First-principles data

[RPBE] diffusion of the interstitial O along the coincidence interface of tetragonal MoSi2(110) with N-terminated wurtzite AlN(000-1), matched at 4:9 surface cells, rotated by 0.1°, AlN strained by -2.8% and -3.1% (remark: the same calculation in r2SCAN missed its lab check; an idealized interface): defect segregation energy with respect to bulk MoSi2 (negative = bound) = -4.15 eV